[r²SCAN with a full core hole] amorphous InGaZnO4 (cooled at 270 K/ps), O atom (neighbours Ga at 1.86 Å (which has 5 O), Ga at 1.87 Å (3 O), Zn at 1.95 Å (5 O); 3.23 Å from the defect) at an O vacancy (charge 0; the missing O was bonded to 1 In, 2 Ga and 1 Zn; nearest metals Ga at 1.5 Å, Zn at 1.7 Å, Ga at 2.4 Å, In at 2.5 Å and In at 3.5 Å), 1 eV broadening, energy scale calibrated to ZnO's measured peak (remark: not checked against measurements; a learned potential made the glass): O K-edge absorption cross section at the 1st of 3 peaks = 1.18 Mb, O K-edge absorption cross section at the 2nd of 3 peaks = 0.55 Mb, σ_peak (O K-edge XAS, peak 3 of 3) = 0.53 Mb
[LAK with a full core hole on r²SCAN geometries] amorphous mixed oxide of indium, gallium and zinc in the atomic proportions 5:1:6, O atom (neighbours Zn at 2.00 Å (which has 3 O), In at 2.09 Å (5 O), Zn at 2.17 Å (5 O), Zn at 2.19 Å (4 O); 2.9 Å from the defect) at an O vacancy (charge 0; the missing O was bonded to 2 In and 2 Zn; nearest metals In at 1.6 Å, Zn at 1.8 Å, Zn at 2.1 Å, In at 2.3 Å and Ga at 3.7 Å), 1 eV broadening applied, energy calibrant: measured ZnO peak (remark: not checked against measurements; a learned potential made the glass): O K-edge absorption cross section at the 1st of 5 peaks = 0.72 Mb, O K-edge absorption cross section at the 2nd of 5 peaks = 0.90 Mb, σ_peak (O K-edge XAS, peak 3 of 5) = 0.60 Mb, O K-edge XAS peak cross-section (peak 4 of 5) = 0.35 Mb, O K-edge XAS peak cross-section (peak 5 of 5) = 0.42 Mb
[r²SCAN with half a core hole] amorphous mixed oxide of indium, gallium and zinc in the atomic proportions 1:1:4, O atom (of a hydroxyl; neighbours Zn at 2.01 Å (which has 4 O), Zn at 2.12 Å (4 O), In at 2.14 Å (5 O); H at 1.011 Å; 1.01 Å from the defect) at interstitial H (charge +1; as a hydroxyl; nearest metals Zn at 2.3 Å, Zn at 2.4 Å, Zn at 2.4 Å, In at 2.5 Å and Zn at 2.6 Å), 1 eV broadening applied, energy calibrant: measured ZnO peak (remark: not checked against measurements; a learned potential made the glass; includes a lasting rearrangement of the glass): O K-edge absorption cross section at the 1st of 2 peaks = 1.37 Mb, O K-edge absorption cross section at the 2nd of 2 peaks = 0.66 Mb
[LAK with a full core hole on r²SCAN geometries] amorphous mixed oxide of indium, gallium and zinc in the atomic proportions 3:1:1, O atom (neighbours Zn at 1.97 Å (which has 4 O), In at 2.14 Å (6 O), In at 2.31 Å (6 O), In at 2.51 Å (6 O)), no defects, quench #1, broadening = 1 eV, energy calibrated to expt. ZnO peak (remark: not checked against measurements; a learned potential made the glass): O K-edge absorption cross section at the 1st of 3 peaks = 0.99 Mb, O K-edge absorption cross section at the 2nd of 3 peaks = 0.61 Mb, σ_peak (O K-edge XAS, peak 3 of 3) = 0.64 Mb
[r²SCAN with a full core hole] amorphous mixed oxide of indium, gallium and zinc in the atomic proportions 2:2:1, O atom (of a hydroxyl; neighbours Zn at 1.99 Å (which has 4 O), In at 2.17 Å (5 O), In at 2.59 Å (6 O); H at 1.010 Å; 1.01 Å from the defect) at interstitial H (charge +1; as a hydroxyl; nearest metals Zn at 2.4 Å, In at 2.6 Å, In at 2.7 Å, Zn at 2.8 Å and Ga at 2.9 Å), 1 eV broadening applied, energy calibrant: measured ZnO peak (remark: not checked against measurements; a learned potential made the glass): O K-edge absorption cross section at the 1st of 3 peaks = 0.75 Mb, O K-edge absorption cross section at the 2nd of 3 peaks = 1.50 Mb, σ_peak (O K-edge XAS, peak 3 of 3) = 0.49 Mb
[r²SCAN with half a core hole] amorphous InZnO_x (In/Zn = 1/1), O atom (neighbours Zn at 1.92 Å (which has 4 O), Zn at 2.02 Å (4 O), Zn at 2.07 Å (4 O), In at 2.16 Å (5 O)), no defects, quench #1, broadening = 1 eV, energy calibrated to expt. ZnO peak (remark: not checked against measurements; a learned potential made the glass): O K-edge absorption cross section at the 1st of 2 peaks = 1.30 Mb, O K-edge absorption cross section at the 2nd of 2 peaks = 0.90 Mb
[LAK with a full core hole on r²SCAN geometries] amorphous mixed oxide of indium, gallium and zinc in the atomic proportions 1:1:2, O atom (neighbours Ga at 1.84 Å (which has 5 O), Zn at 1.96 Å (4 O), In at 2.09 Å (6 O)), no defects, quench #1, broadening = 1 eV, energy calibrated to expt. ZnO peak (remark: not checked against measurements; a learned potential made the glass): O K-edge absorption cross section at the 1st of 2 peaks = 1.23 Mb, O K-edge absorption cross section at the 2nd of 2 peaks = 0.87 Mb
[r²SCAN with a full core hole] amorphous-phase In2O3, O atom (neighbours In at 2.08 Å (which has 5 O), In at 2.12 Å (6 O), In at 2.14 Å (6 O)), no defects, quench #2, broadening = 1 eV, energy calibrated to expt. ZnO peak (remark: not checked against measurements; a learned potential made the glass): O K-edge absorption cross section at the 1st of 2 peaks = 0.91 Mb, O K-edge absorption cross section at the 2nd of 2 peaks = 0.80 Mb
[r²SCAN with a full core hole] amorphous InGaO_x (In/Ga = 3/1), O atom (of a hydroxyl; neighbours In at 2.18 Å (which has 6 O), In at 2.21 Å (5 O), In at 2.24 Å (6 O); H at 0.988 Å; 0.99 Å from the defect) at interstitial H (charge +1; as a hydroxyl; nearest metals In at 2.5 Å, In at 2.6 Å, In at 2.8 Å, In at 2.9 Å and In at 2.9 Å), 1 eV broadening applied, energy calibrant: measured ZnO peak (remark: not checked against measurements; a learned potential made the glass): O K-edge absorption cross section at the 1st of 2 peaks = 1.10 Mb, O K-edge absorption cross section at the 2nd of 2 peaks = 1.14 Mb
[LAK with a full core hole on r²SCAN geometries] amorphous mixed oxide of indium, gallium and zinc in the atomic proportions 1:3:2, O atom (of a hydroxyl; neighbours Ga at 1.88 Å (which has 4 O), Zn at 1.97 Å (4 O), Zn at 2.39 Å (5 O); H at 0.981 Å; 0.98 Å from the defect) at interstitial H (charge +1; as a hydroxyl; nearest metals Ga at 2.3 Å, Zn at 2.4 Å, Zn at 2.7 Å, Zn at 2.7 Å and Ga at 3.2 Å), 1 eV broadening applied, energy calibrant: measured ZnO peak (remark: not checked against measurements; a learned potential made the glass): O K-edge absorption cross section at the 1st of 2 peaks = 1.86 Mb, O K-edge absorption cross section at the 2nd of 2 peaks = 0.55 Mb
[r²SCAN with half a core hole] amorphous mixed oxide of indium, gallium and zinc in the atomic proportions 2:1:1, O atom (neighbours In at 2.11 Å (which has 5 O), In at 2.12 Å (6 O), In at 2.21 Å (5 O), In at 2.32 Å (6 O)), no defects, quench #4, broadening = 1 eV, energy calibrated to expt. ZnO peak (remark: not checked against measurements; a learned potential made the glass): O K-edge absorption cross section at the 1st of 3 peaks = 1.16 Mb, O K-edge absorption cross section at the 2nd of 3 peaks = 0.82 Mb, σ_peak (O K-edge XAS, peak 3 of 3) = 0.96 Mb
[r²SCAN with a full core hole] amorphous InGaO_x (In/Ga = 1/1), O atom (of a hydroxyl; neighbours In at 2.17 Å (which has 5 O), In at 2.34 Å (6 O), In at 2.59 Å (7 O); H at 0.980 Å; 0.98 Å from the defect) at interstitial H (charge +1; as a hydroxyl; nearest metals In at 2.7 Å, In at 2.7 Å, In at 2.9 Å, Ga at 2.9 Å and In at 3.0 Å), 1 eV broadening applied, energy calibrant: measured ZnO peak (remark: not checked against measurements; a learned potential made the glass): O K-edge absorption cross section at the 1st of 3 peaks = 0.70 Mb, O K-edge absorption cross section at the 2nd of 3 peaks = 1.35 Mb, σ_peak (O K-edge XAS, peak 3 of 3) = 1.18 Mb
[LAK with a full core hole on r²SCAN geometries] amorphous In-Ga-Zn oxide (In:Ga:Zn = 2:1:2), O atom (neighbours Ga at 1.84 Å (which has 4 O), Ga at 1.88 Å (5 O), In at 2.38 Å (5 O)), defect-free, quenched sample 4, 1 eV broadening, energy scale calibrated to ZnO's measured peak (remark: not checked against measurements; a learned potential made the glass): O K-edge absorption cross section at the 1st of 2 peaks = 1.02 Mb, O K-edge absorption cross section at the 2nd of 2 peaks = 1.06 Mb
[LAK with a full core hole on r²SCAN geometries] amorphous-phase Ga2O3, O atom (neighbours Ga at 1.88 Å (which has 5 O), Ga at 1.92 Å (5 O), Ga at 1.96 Å (5 O)), no defects, quench #4, broadening = 1 eV, energy calibrated to expt. ZnO peak (remark: not checked against measurements; a learned potential made the glass): O K-edge absorption cross section at the 1st of 2 peaks = 1.13 Mb, O K-edge absorption cross section at the 2nd of 2 peaks = 0.77 Mb
[r²SCAN with a full core hole] amorphous In-Ga-Zn oxide (In:Ga:Zn = 3:1:2), O atom (neighbours Zn at 2.00 Å (which has 4 O), In at 2.15 Å (5 O), In at 2.19 Å (5 O), In at 2.20 Å (6 O)), defect-free, quenched sample 2, 1 eV broadening, energy scale calibrated to ZnO's measured peak (remark: not checked against measurements; a learned potential made the glass): O K-edge absorption cross section at the 1st of 2 peaks = 1.33 Mb, O K-edge absorption cross section at the 2nd of 2 peaks = 0.69 Mb
[r²SCAN with a full core hole] amorphous In-Ga-Zn oxide (In:Ga:Zn = 4:1:1), O atom (neighbours Zn at 2.05 Å (which has 4 O), Ga at 2.05 Å (5 O), In at 2.17 Å (5 O), In at 2.23 Å (5 O)), defect-free, quenched sample 4, 1 eV broadening, energy scale calibrated to ZnO's measured peak (remark: not checked against measurements; a learned potential made the glass): O K-edge absorption cross section at the 1st of 3 peaks = 0.99 Mb, O K-edge absorption cross section at the 2nd of 3 peaks = 0.74 Mb, σ_peak (O K-edge XAS, peak 3 of 3) = 0.56 Mb
[r²SCAN with half a core hole] amorphous mixed oxide of indium, gallium and zinc in the atomic proportions 1:2:1, O atom (of a hydroxyl; neighbours Zn at 2.03 Å (which has 4 O), In at 2.14 Å (6 O), In at 2.44 Å (6 O); H at 0.973 Å; 0.97 Å from the defect) at interstitial H (charge +1; as a hydroxyl; nearest metals Zn at 2.4 Å, In at 2.6 Å, In at 2.6 Å, Ga at 2.9 Å and Ga at 3.0 Å), 1 eV broadening applied, energy calibrant: measured ZnO peak (remark: not checked against measurements; a learned potential made the glass): O K-edge absorption cross section at the 1st of 3 peaks = 1.11 Mb, O K-edge absorption cross section at the 2nd of 3 peaks = 1.02 Mb, σ_peak (O K-edge XAS, peak 3 of 3) = 0.94 Mb
[r²SCAN with half a core hole] amorphous InZnO_x (In/Zn = 1/3), O atom (of a hydroxyl; neighbours Zn at 1.98 Å (which has 4 O), Zn at 2.09 Å (4 O), Zn at 2.13 Å (5 O); H at 1.026 Å; 1.03 Å from the defect) at interstitial H (charge +1; as a hydroxyl; nearest metals Zn at 2.3 Å, Zn at 2.3 Å, Zn at 2.5 Å, Zn at 2.5 Å and In at 2.6 Å), 1 eV broadening applied, energy calibrant: measured ZnO peak (remark: not checked against measurements; a learned potential made the glass): O K-edge absorption cross section at the 1st of 2 peaks = 1.49 Mb, O K-edge absorption cross section at the 2nd of 2 peaks = 0.39 Mb
[LAK with a full core hole on r²SCAN geometries] amorphous In-Ga-Zn oxide (In:Ga:Zn = 1:3:6), O atom (neighbours Zn at 1.83 Å (which has 3 O), Zn at 1.90 Å (4 O), Zn at 1.96 Å (4 O)), defect-free, quenched sample 1, 1 eV broadening, energy scale calibrated to ZnO's measured peak (remark: not checked against measurements; a learned potential made the glass): O K-edge absorption cross section at the 1st of 3 peaks = 0.97 Mb, O K-edge absorption cross section at the 2nd of 3 peaks = 0.75 Mb, σ_peak (O K-edge XAS, peak 3 of 3) = 0.49 Mb
[r²SCAN with half a core hole] amorphous mixed oxide of indium, gallium and zinc in the atomic proportions 10:1:1, O atom (neighbours Ga at 1.88 Å (which has 4 O), In at 2.14 Å (5 O), In at 2.40 Å (6 O)), no defects, quench #4, broadening = 1 eV, energy calibrated to expt. ZnO peak (remark: not checked against measurements; a learned potential made the glass): X-ray absorption cross section at the single peak of the oxygen K edge = 1.12 Mb